Calculated properties

Compound  System  Method  Remark  Result
gaseous CoCl2(PMe3)  name: dichloro(trimethylphosphine)cobalt  G0W0@ωB97X-D3(BJ)//ωB97X-D3(BJ)  not checked against measurements  binding energy of occupied level 31, counted from the highest, with levels of like energy grouped 16.3 eV; binding energy of occupied level 32, counted from the highest, with levels of like energy grouped 18.9 eV; binding energy of occupied level 33, counted from the highest, with levels of like energy grouped 23.4 eV; binding energy of occupied level 34, counted from the highest, with levels of like energy grouped 23.5 eV; binding energy of occupied level 35, counted from the highest, with levels of like energy grouped 25.4 eV
gaseous Co(vtms)(CO)2(NO)  name: dicarbonyl(nitrosyl)(vinyltrimethylsilane)cobalt  G0W0@ωB97X-D3(BJ)//ωB97X-D3(BJ)  not checked against measurements; spin-contaminated  binding energy of occupied level 31, counted from the highest, with levels of like energy grouped 16.4 eV; binding energy of occupied level 32, counted from the highest, with levels of like energy grouped 16.5 eV; binding energy of occupied level 33, counted from the highest, with levels of like energy grouped 17.0 eV; binding energy of occupied level 34, counted from the highest, with levels of like energy grouped 19.1 eV; binding energy of occupied level 35, counted from the highest, with levels of like energy grouped 19.4 eV; binding energy of occupied level 36, counted from the highest, with levels of like energy grouped 20.5 eV
gaseous Co(tBu-dad)  name: (1,4-di-tert-butyl-1,4-diazabutadiene)cobalt  G0W0@ωB97X-D3(BJ)//ωB97X-D3(BJ)  not checked against measurements; a ground state's spin is unsure  binding energy of occupied level 31, counted from the highest, with levels of like energy grouped 16.6 eV; binding energy of occupied level 32, counted from the highest, with levels of like energy grouped 18.1 eV; binding energy of occupied level 33, counted from the highest, with levels of like energy grouped 18.8 eV; binding energy of occupied level 34, counted from the highest, with levels of like energy grouped 21.2 eV; binding energy of occupied level 35, counted from the highest, with levels of like energy grouped 22.2 eV; binding energy of occupied level 36, counted from the highest, with levels of like energy grouped 24.1 eV
gaseous Rh(dmae)2  name: bis(2-dimethylaminoethoxo)rhodium  G0W0@ωB97X-D3(BJ)//ωB97X-D3(BJ)  not checked against measurements  binding energy of occupied level 31, counted from the highest, with levels of like energy grouped 29.2 eV
gaseous Co(iPr-amd)  name: (N,N'-diisopropylacetamidinato)cobalt  G0W0@ωB97X-D3(BJ)//ωB97X-D3(BJ)  not checked against measurements  binding energy of occupied level 31, counted from the highest, with levels of like energy grouped 23.0 eV; binding energy of occupied level 32, counted from the highest, with levels of like energy grouped 23.1 eV; binding energy of occupied level 33, counted from the highest, with levels of like energy grouped 24.6 eV; binding energy of occupied level 34, counted from the highest, with levels of like energy grouped 26.3 eV; binding energy of occupied level 35, counted from the highest, with levels of like energy grouped 26.3 eV; binding energy of occupied level 36, counted from the highest, with levels of like energy grouped 28.3 eV